| Crystal | System | Theory | Remark | Bond length d(W-H) [Å] | Bond length d(W-O) [Å] | min. W-W bond distance [Å] | d_max(W–W) [Å] | Bond length between surface W and adsorbate O [Å] |
|---|---|---|---|---|---|---|---|---|
| O-covered W(110) (0.50 ML, threefold sites, 2×1) | surface W atom (bonded to H, O and 10 W, and to O of the adsorbate; 1.1 Å below the adsorbate-free surface's top heavy atom) beside the adsorbed product of the step MeOH → OMe* + H* (MeOH dissociates at a bond to H), adsorption density 0.88 nm⁻² | r2SCAN+rVV10 | the product may have lower forms | 1.84 | 2.10 | 2.66 | 3.26 | 2.25 |